Calculated properties

Hf4CP (space group I4_1md)
functional: r²SCAN+rVV10
cell volume per atom: 19 Å³/atom